Calculations on MgPt4Zn2Ge in P4/mmm with PET-OMat-S (machine-learned potential) yield a G_Hill of 51.57 GPa, a VRH-averaged elastic modulus E of 139.1 GPa, a C11 of 205.2 GPa, a C12 of 125.5 GPa, a C13 of 126.5 GPa and a C33 of 208.2 GPa. Calculations on NaAg2TlSe2 in P-3m1 with SevenNet-0 (machine-learned potential) yield a G_Hill of 6.40 GPa, a VRH-averaged elastic modulus E of 17.85 GPa, a C11 of 59.31 GPa, a C12 of 48.12 GPa, a C13 of 18.57 GPa and a C33 of 22.45 GPa. Calculations on Na2LiNb3Rh3In3 in Imm2 with SevenNet-l3i5 (machine-learned potential) (remark: doubtful: it relaxed to a cell whose proportions differ from the given one's by over 8%) yield a G_Hill of 25.95 GPa, a VRH-averaged elastic modulus E of 72.08 GPa, a highest zone-center phonon frequency of the computed cell of 455.4 cm⁻¹, an enthalpy of mixing ΔH_mix from the F-43m end members LiNbRhIn and NaNbRhIn of -18.38 meV/atom, an isotropic Poisson ratio (VRH) of 0.389 and an isotropic aggregate VP of 4.250 km s⁻¹. With EAM (force field), we obtain for Ta5W4Pd in P4/mmm a G_Hill of 89.74 GPa, a VRH-averaged elastic modulus E of 237.6 GPa, a C11 of 315.8 GPa, a C12 of 177.7 GPa, a C13 of 182.7 GPa and a C33 of 305.2 GPa.